| Crystal | Space group | System | Method | Result |
|---|---|---|---|---|
| AlB2-type HfB2 | P6/mmm | -2.4% uniaxial strain along [0001], other dimensions held | PET-OMAD-S (machine-learned potential) | total energy per atom referenced to zero strain 6.664 meV per atom; σ (uniaxial, tension positive) -9.272 GPa |
| trigonal CaZn$_2$Sb$_2$ | P$\bar{3}$m1, trigonal | -1% biaxial strain in the (0001) plane | DFT-r2SCAN | total energy per atom referenced to zero strain 1.933 meV per atom; average in-plane stress (tensile positive) -1.248 GPa |
| wurtzite GaN | - | -3% biaxial strain in the (0001) plane | SevenNet-0 (machine-learned potential) | total energy per atom referenced to zero strain 27.14 meV per atom; average in-plane stress (tensile positive) -12.91 GPa |
| tetragonal B$_2$NAs | P$\bar{4}$m2, tetragonal | -1.5% uniaxial strain along [110] | revTPSS | total energy per atom referenced to zero strain 2.179 meV per atom; σ (uniaxial, tension positive) -4.785 GPa |
| Pt2Al3 | P-3m1 | +3% biaxial strain in the (0001) plane | DFT-r2SCAN | total energy per atom referenced to zero strain 27.21 meV per atom; average in-plane stress (tensile positive) 8.761 GPa |
| blue gold (AuIn$_2$) | - | -3% biaxial strain in the (001) plane | CHGNet 0.3.0 (machine-learned potential) | total energy per atom referenced to zero strain 2.648 meV per atom; average in-plane stress (tensile positive) -0.485 GPa |
| rhombohedral MgZnO$_2$ | R3m, rhombohedral | +2.25% uniaxial strain along [11-20], other dimensions held | PET-OMat-S (machine-learned potential) | total energy per atom referenced to zero strain 3.851 meV per atom; σ (uniaxial, tension positive) 4.404 GPa |
| rock-salt MgS | Fm$\bar{3}$m, cubic | +3% uniaxial strain along [110] | DFT-PBE | total energy per atom referenced to zero strain 5.957 meV per atom; σ (uniaxial, tension positive) 3.526 GPa |
| rutile SnO$_2$ | P4$_2$/mnm, tetragonal | -2% biaxial strain in the (001) plane | DFT-r2SCAN | total energy per atom referenced to zero strain 10.82 meV per atom; average in-plane stress (tensile positive) -6.982 GPa |
| trigonal Al$_3$PAs$_2$ | P3m1, trigonal | +1% biaxial strain in the (10-10) plane | GFN1-xTB (tight binding) | total energy per atom referenced to zero strain 1.622 meV per atom; average in-plane stress (tensile positive) 1.194 GPa |
| zinc-blende CdS | F-43m | +1.5% biaxial strain in the (110) plane | Stillinger-Weber (force field) | total energy per atom referenced to zero strain 4.597 meV per atom; average in-plane stress (tensile positive) 1.945 GPa |
| rock-salt TiC | Fm-3m | -1% uniaxial strain along [111] | MEAM (force field) | total energy per atom referenced to zero strain 1.120 meV per atom; σ (uniaxial, tension positive) -3.321 GPa |
| zinc-blende AlSb | - | +1.5% biaxial strain in the (110) plane | PBE+D3 | total energy per atom referenced to zero strain 4.586 meV per atom; average in-plane stress (tensile positive) 1.622 GPa |
| wurtzite AlN | - | +2% biaxial strain in the (0001) plane | PET-MAD-S 1.6+D3(BJ) (machine-learned potential) | total energy per atom referenced to zero strain 10.94 meV per atom; average in-plane stress (tensile positive) 8.184 GPa |
| trigonal CaMg$_2$Sb$_2$ | P$\bar{3}$m1, trigonal | +1% biaxial strain in the (0001) plane, other dimensions held | DFT-PBEsol | total energy per atom referenced to zero strain 1.859 meV per atom; average in-plane stress (tensile positive) 1.073 GPa |
| La2O2Se | P-3m1 | +0.75% uniaxial strain along [0001] | PET-MAD-S 1.6 (machine-learned potential) | total energy per atom referenced to zero strain 0.360 meV per atom; σ (uniaxial, tension positive) 0.747 GPa |
| rhombohedral Ba$_2$NH | R$\bar{3}$m, rhombohedral | +1% biaxial strain in the (0001) plane | PET-OMat-S (machine-learned potential) | total energy per atom referenced to zero strain 1.201 meV per atom; average in-plane stress (tensile positive) 0.771 GPa |
| α-Sn | - | +4.5% biaxial strain in the (001) plane | GFN1-xTB (tight binding) | total energy per atom referenced to zero strain 23.78 meV per atom; average in-plane stress (tensile positive) 2.446 GPa |
| rock-salt SrSe | Fm-3m | -3.6% biaxial strain in the (001) plane, other dimensions held | PET-OMat-S (machine-learned potential) | total energy per atom referenced to zero strain 30.67 meV per atom; average in-plane stress (tensile positive) -4.906 GPa |
| rock-salt BaSe | - | -2% biaxial strain in the (001) plane | SevenNet-0+D3(BJ) (machine-learned potential) | total energy per atom referenced to zero strain 9.617 meV per atom; average in-plane stress (tensile positive) -2.269 GPa |
| zinc-blende GaAs | F-43m | +3% uniaxial strain along [001], other dimensions held | PET-OMAD-S+D3(BJ) (machine-learned potential) | total energy per atom referenced to zero strain 6.246 meV per atom; σ (uniaxial, tension positive) 3.006 GPa |
| NiAs-type SnCu | P63/mmc | -2% uniaxial strain along [0001] | SevenNet-0 (machine-learned potential) | total energy per atom referenced to zero strain 2.029 meV per atom; σ (uniaxial, tension positive) -1.731 GPa |
| tetragonal Hf$_2$Ge | I4/mcm, tetragonal | +2.4% biaxial strain in the (001) plane | PET-OMAD-S (machine-learned potential) | total energy per atom referenced to zero strain 14.46 meV per atom; average in-plane stress (tensile positive) 5.121 GPa |
| oldhamite (CaS) | - | +1.6% biaxial strain in the (111) plane, other dimensions held | PBE+D3 | total energy per atom referenced to zero strain 4.679 meV per atom; average in-plane stress (tensile positive) 2.080 GPa |